First-principles data

BaNbP2O8 (C2/m), neutral point defect Vac_O (site 1 of 3), 36-atom supercell, elemental reference states | MACE-MPA-0 (machine-learned potential) | defect formation enthalpy ΔH_f: 4.23 eV
Mg3Pd12Ag (P4/mmm), neutral Mg vacancy (site 1 of 2), 32-atom cell, from the pure elements | SevenNet-l3i5 (machine-learned potential) | defect formation enthalpy ΔH_f: 3.03 eV